DFT results

1. amorphous indium gallium zinc oxide (In:Ga:Zn = 4:2:3 in atomic ratio) with interstitial oxygen, at a site where it rests at charge 0 as a peroxide ion, with O bonded to Ga at 1.96 Å, In at 2.19 Å, and O bonded to In at 2.09 Å, Zn at 2.19 Å, In at 2.64 Å, Fermi level at the conduction band minimum, against ½O2: DD-PBE0 (remark: a learned potential made the glass; not checked against measurements, and a related check on crystals missed; one site in one model; includes a lasting rearrangement of the glass) formation energy in charge state -2 -1.58 eV
2. non-crystalline Al2O3 carrying 7.2 OH per nm² of surface, C atom (bonded to 3 H and Al; one of 2 alike) of intact adsorbed AlMe2Cl, 0.90 nm⁻² coverage: r2SCAN ΔSCF on r2SCAN+rVV10 geometries (remark: its lab check passed, but had no case like this; one small patch, and a learned potential made the glass; the surface is metastable, as it has a lower form; a bond of the surface opens) C 1s core ionization energy (relative to the vacuum level of the surface with no adsorbate, calibrated using one experimental peak) 288.45 eV
3. aqueous cleavage of the Si-Si bond of Si(SiH3)(CH3)(OH)-SiH3 (a cluster model of silicon with carbon) by F⁻, 1 M etchant, 3 more waters treated explicitly, associative channel: r2SCAN-D4/SMD//B3LYP-D4 (remark: this method missed its lab check; the change with temperature is unreliable) log10 of the Eyring rate constant per bond (s⁻¹) at 80 °C and 1 M etchant 1.7
4. homogeneous gas reaction in which VOCl3 and BH3 swap ligands to yield VH(O)Cl2 and BH2Cl: ωB97M-V//ωB97X-D3(BJ) (remark: not checked against measurements) enthalpy of the singlet transition state for step 1 of 2 relative to the separated reactants at 298 K -9.3 kJ/mol
5. wurtzite BeO [P63mc], F on O's site next to interstitial H, in its lowest form at each charge: HSE06 hybrid DFT (remark: not checked against measurements) defect relaxation volume for q = 0 7.9 Å3, dE_f/dε for biaxial strain in the (001) plane, tension positive, q = 0 -169 meV/%, lowest slope of formation energy vs. tensile strain among defect orientations, uniaxial stress along [100], charge 0 -84 meV/%, dE_f/dε for uniaxial stress ∥ [100] (ε > 0 in tension, q = 0, max. over orientations) -22 meV/%
6. the gas-phase dissociative electron attachment e⁻ + ZrCl3(NSi2H6) → ZrCl3⁻ + NSi2H6: ωB97M-V//ωB97X-D3(BJ) (remark: not checked against measurements; a ground state's spin is unsure) thermodynamic threshold (T = 0 K) 3.17 eV
7. clean W(110) surface, surface W atom (bonded to 10 W, and to Mo of the adsorbate; level with the adsorbate-free surface's top heavy atom; one of 2 alike) beside the adsorbed product of the step MoCl3* → MoCl2* + Cl* (earlier: MoCl5 dissociates at its bond to Cl, then the fragment gives Cl to the face), 0.88 nm⁻² coverage: r2SCAN+rVV10 (remark: one Cl had left the Mo atom beforehand, which the equation doesn't show; the product may have lower forms) minimum W–W bond length 2.67 angstrom, longest W–W bond length 3.24 angstrom, r(W_surf–Mo_ads) 2.48 angstrom
8. Ti(C5Me5)(OMe)3 adsorbed on bare C54-TiSi2(001), 0.64 intact molecules per nm²: rev-vdW-DF2 (remark: partly dissociated, with a bond stretched by over 18%; the thin slab distorts; the surface is metastable, as it has a lower form) shortest adsorbate–surface O–Ti distance 1.95 angstrom
9. clean Si(100)-p(2×2) with buckled dimers, Cl atom (bonded to Si, and to Si of the surface) of intact adsorbed SiMe3Cl, 0.85 nm⁻² coverage: r2SCAN+rVV10 (remark: at best metastable, as a reacted form is lower) Cl-Si bond distance 2.17 angstrom, r(Cl_ads–Si_surf) 2.44 angstrom, Δz above the uppermost heavy atom of the adsorbate-free surface 1.5 angstrom
10. free pair of neutral vanadium and iridium atoms, head-on impact, CM-frame energies, lowest electronic state obtained: scalar-relativistic r2SCAN (remark: not checked against measurements) turning-point distance for a collision energy of 300 eV 0.847 angstrom, turning-point distance for a collision energy of 1000 eV 0.636 angstrom, turning-point distance for a collision energy of 3000 eV 0.4566 angstrom
11. fragmentation of an isolated InH2(AsH3) molecule into InH2⁻ and AsH3 upon electron attachment: r2SCAN-D4//ωB97X-D3(BJ) (remark: not checked against measurements) thermodynamic threshold (T = 0 K) -1.01 eV
12. amorphous In-Ga-Zn-O (In:Ga:Zn = 1:2:1), Ga atom (bonded to 5 O; 3.87 Å from the defect) at an O vacancy (charge +2; the missing O was bonded to 1 In and 2 Ga; nearest metals In at 1.8 Å, Ga at 1.9 Å, Ga at 2.2 Å, Ga at 3.5 Å and Zn at 3.7 Å): r2SCAN meta-GGA (remark: not checked against measurements; a learned potential made the glass; includes a lasting rearrangement of the glass; without the cell's charged background, about 0.2 eV higher per unit of positive charge; with the core hole its sign may differ) Ga 1s binding energy shift in the initial-state approximation, relative to the Ga mean in the pristine film -0.21 eV, initial-state Ga 1s core-level shift (CLS) from the same atom's binding energy in the pristine structure 0.08 eV
13. cubic BAs [F-43m, no. 216], Ge_As, q = -1, n_def = 1 × 10²⁰ cm⁻³, no scattering by free carriers: HSE06 (partly with r2SCAN force constants) + T-matrix and Boltzmann transport (remark: the same calculation in r2SCAN missed its lab check on dopants that give free carriers; the change in the bonds probably reaches beyond the atoms calculated) mean defect scattering rate of 1.5 THz phonons 0.0036 ns⁻¹, mean defect scattering rate of 2 THz phonons 0.011 ns⁻¹, mean defect scattering rate of 3 THz phonons 0.067 ns⁻¹, mean defect scattering rate of 4 THz phonons 0.71 ns⁻¹, mean defect scattering rate of 6 THz phonons 4.6 ns⁻¹, mean defect scattering rate of 8 THz phonons 3.2 ns⁻¹
14. zinc-blende BN, Mg_B, charge state +1, 2 unpaired electrons, free-carrier scattering neglected, defect concentration 1 × 10²⁰ cm⁻³: HSE06 (partly with r2SCAN force constants) + T-matrix and Boltzmann transport (remark: the same calculation in r2SCAN missed its lab check on dopants that give free carriers; the defect's scattering is probably a little low; leaves out scattering by the defect's spin or reorientation; rough, as its spin state depends on the k-points) phonon thermal conductivity at 200 K 646 W/(m K), phonon thermal conductivity at 400 K 316 W/(m K), phonon thermal conductivity at 600 K 264 W/(m K)
15. melt-quenched amorphous InGaZnO4 (quench rate 270 K/ps), O atom (bonded to 3 In at 2.03 to 2.28 Å), defect-free, melt-quenched sample 8: LAK on r2SCAN geometries (remark: such values missed their lab check; a learned potential made the glass) ¹⁷O quadrupolar coupling constant C_Q -3.11 MHz
16. free pair of neutral helium and argon atoms, lowest-energy electronic state found: scalar-relativistic r2SCAN HOMO energy at 0.05 Å -3.71 eV, HOMO energy at 0.07 Å -3.57 eV, HOMO energy at 0.1 Å -3.39 eV, HOMO energy at 0.125 Å -3.20 eV, HOMO energy at 0.15 Å -2.52 eV, HOMO energy at 0.2 Å -2.72 eV
17. the reaction CH3CHO* + O* → CH2CHO* + OH* on Ru(0001): rev-vdW-DF2 (remark: this method missed its lab check) barrier height from the separately adsorbed reactants 1.19 eV
18. zb-GaN:Y with Y on 41.7% of cation sites, stress-free, Ga28Y20N48 SQS supercell, one configuration: r2SCAN meta-GGA (remark: not checked against measurements) unit-cell dimension a 4.811 angstrom
19. Ge(110), with one H on each top Ge atom, etch step (*Ge)(*GeH)2GeH + HF(g) + H2O(g) → (*Ge)(*GeH)2GeF + H2(g) + H2O(g) (HF replacing H, with H2O as the proton's relay), 1.36 nm² cell: r2SCAN+rVV10 (remark: its k-points omit Γ, so the gap may be too wide) slab HOMO energy vs. vacuum before the reaction step -4.97 eV, vacuum-referenced lowest unoccupied eigenvalue of the slab prior to the step -2.84 eV, vacuum-referenced energy of the slab's highest occupied state after reaction and desorption of any volatile product -5.19 eV
20. amorphous In-Ga-Zn-O (In:Ga:Zn = 2:1:2), Ga atom (bonded to 4 O; to 5 O without the defect; 2.49 Å from the defect) at an O vacancy (charge 0; the missing O was bonded to 2 In, 1 Ga and 1 Zn; nearest metals Zn at 1.5 Å, In at 1.9 Å, Ga at 2.5 Å, In at 2.6 Å and Zn at 3.1 Å): HSE06 on r2SCAN geometries (remark: such values missed their lab check; a learned potential made the glass) ⁷¹Ga C_Q -26.6 MHz
21. cubic TiN [Fm-3m, no. 225], S_i, lowest-energy site, S kicks out N and occupies its site, S coordinated by 6 Ti and 6 N, host N displaced off-lattice, S referenced to gas-phase S2: r2SCAN+rVV10 on rescaled r2SCAN geometries (remark: not checked against measurements; the small cell strains the interstitial, raising its energy) solution energy E_sol excluding zero-point energy 6.67 eV, E_sol incl. r2SCAN ZPE 6.72 eV
22. a-SiN:H with 20 at.% H (Si44N62H26 model), reaction Si-H + HBr → Si-Br + H2 of one molecule with one Si-H bond, H bound to 1 Si is displaced from Si with 1 H and 3 N ligands, at a single representative 1.47 Å bond: PBE0-D3(BJ) on r2SCAN+rVV10 geometries (remark: the glass is a bond-switching model; the highest of 2 saddles) theoretical E_g (Γ point, TS) 4.34 eV
23. gas-phase dissociative ionization e⁻ + InH2(hmds) → InH2⁺ + hmds + 2 e⁻, hmds: bis(trimethylsilyl)amido: ωB97M-V//ωB97X-D3(BJ) (remark: not checked against measurements) thermodynamic threshold (T = 0 K) 10.18 eV
24. cubic ZnTe [F-43m, no. 216], Mg_i, μ_i = μ_i(pure element) for every species: HSE06 hybrid DFT (remark: a lower state may be missing; the guest may have taken a host atom's site; not checked against measurements) defect formation energy ΔH_D,q (q = 0, E_F = E_V) 1.71 eV